{"formula": "ordered ReS₁.₅Se₀.₅", "sg": "No. 156", "case": "external pressure of 1.5 GPa", "xc": "DFT (LDA)", "average DOS within approximately ±0.2 eV of the Fermi level [states/eV per atom]": 0.874}
{"formula": "HgZn5Te6", "sg": "Cm", "xc": "HSE06@PBE", "theoretical lowest direct bandgap [eV]": 1.645}
{"formula": "MgLu₂O₄", "sg": "No. 139", "case": "cell parameters taken from MgLa₂O₄", "xc": "DFT-PBE", "effective mass of electrons [m0]": 0.28}
{"formula": "ordered W₀.₂₅Mo₀.₇₅S₂", "sg": "No. 8", "xc": "rev-vdW-DF2", "remark": "doubtful", "effective mass of electrons [m0]": 0.61}
{"formula": "BaSr₂Cr₆O₁₂", "sg": "No. 174", "xc": "PBE+U", "average volume per atom [Å^3/atom]": 11.8}
{"formula": "BaSr₂Mn₃O₉", "sg": "No. 194", "xc": "DFT-r2SCAN", "maximum spin magnetic moment on a single atom [μB]": 2.760}
{"formula": "rutile VO₂", "sg": "No. 136", "case": "ferromagnetic (110) sheets with alternating magnetization", "xc": "DFT-r2SCAN", "remark": "doubtful: it includes the strain energy of another functional's geometry", "relative energy vs. FM start [meV per V atom]": 83.39}
{"formula": "Ba2OsGaO6", "sg": "Fm-3m", "xc": "DFT-PBEsol", "remark": "not the ground state", "net magnetic moment μ [μB/atom]": 0.29}